Computed values

triclinic KIr(HF$_2$)F$_4$ (P1, no. 1) was studied in HSE06, where its highest Ir on-site moment magnitude within atom-centered spheres equals 0.52 μ_B. triclinic Ra$_2$CuMn(P$_2$O$_7$)$_2$ (P1, no. 1) was studied in HSE06, where its highest Mn on-site moment magnitude within atom-centered spheres equals 4.16 μ_B and its highest Cu on-site moment magnitude within atom-centered spheres equals 0.79 μ_B. Within HSE06, monoclinic AgAlCl$_5$ (C2/c, no. 15) is found to have a highest Ag on-site moment magnitude within atom-centered spheres of 0.38 μ_B. Within HSE06, triclinic manganese hydrazinium sulfate (P$\bar{1}$, no. 2) is found to have a highest Mn on-site moment magnitude within atom-centered spheres of 4.29 μ_B. monoclinic manganese(III) arsenate (P2$_1$/c, no. 14) was studied in HSE06, where its highest Mn on-site moment magnitude within atom-centered spheres equals 3.31 μ_B. Within HSE06, monoclinic KCuSbBr$_6$ (C2, no. 5) is found to have a highest Cu on-site moment magnitude within atom-centered spheres of 0.59 μ_B. monoclinic Ag$_2$SnF$_7$ (C2/c, no. 15) was studied in HSE06, where its highest Ag on-site moment magnitude within atom-centered spheres equals 0.34 μ_B and its highest F on-site moment magnitude within atom-centered spheres equals 0.15 μ_B. Within HSE06, monoclinic Ba$_2$YZrO$_6$ (C2/m, no. 12) is found to have a highest O on-site moment magnitude within atom-centered spheres of 0.25 μ_B. Within HSE06, TlCuHg2F8 (P-1) is found to have a highest Cu on-site moment magnitude within atom-centered spheres of 0.81 μ_B and a highest Tl on-site moment magnitude within atom-centered spheres of 0.16 μ_B. Within HSE06, cobaltaustinite (CaCo(AsO$_4$)(OH)) is found to have a highest Co on-site moment magnitude within atom-centered spheres of 2.57 μ_B. Within HSE06, monoclinic TcOCl$_2$ (C2/m, no. 12) is found to have a highest Tc on-site moment magnitude within atom-centered spheres of 1.23 μ_B. triclinic NaRh$_2$(P$_2$O$_7$)$_2$ (P$\bar{1}$, no. 2) was studied in HSE06, where its highest Rh on-site moment magnitude within atom-centered spheres equals 0.26 μ_B.